Simulation summary

Q: What does DFT-r2SCAN give for orthorhombic TlF (Pbcm)?
A: The magnetic moment is 0.0 μB/atom.

Task: estimate the DFT-HSE06 result for orthorhombic LiBH4.
Answer: computed least direct gap 8.20 eV

Task: estimate the a calculation of effective masses (r2SCAN on HSE06's structure, without spin-orbit coupling) result for Cd2 O4 Si1 (I4/mmm).
Answer: mean hole mass 1.45 mₑ, density-of-states mass of the electrons 0.28 mₑ, electron mass in the lightest direction 0.28 mₑ, electron mass in the heaviest direction 0.30 mₑ, electrons' distance to the next band at their edge 3.60 eV and density-of-states mass of the holes 3.64 mₑ

Task: estimate the DFT-HSE06 result for Au1 Cl4 Tl1 (C2/c).
Answer: computed least direct gap 2.33 eV

Task: estimate the DFT-r2SCAN result for Li3 Pt1 Si1 (P6_3/mmc).
Answer: computed band gap 0.0 eV

Task: estimate the r2SCAN+rVV10 result for C13 P2 Sr4 (P-3).
Answer: formation energy -0.4 eV/atom

Q: What does DFT-r2SCAN give for Ga3 Li1 (Pm-3m)?
A: The volume is 16 Å³/atom.

Q: What does HSE06 with spin-orbit coupling give for La1 O2 Tl1 (R3m)?
A: The Rashba coefficient of the conduction edge in HSE06 is 0.13 eV Å, the share of the conduction edge's spins on one axis in HSE06 is 80 %, the overall share of the conduction edge's spins on one axis in HSE06 is 40 %, the valley splitting of the valence edge in HSE06 is 0.000 meV and the excess of the least direct gap over the band gap with spin-orbit coupling in HSE06 is 0.00 eV.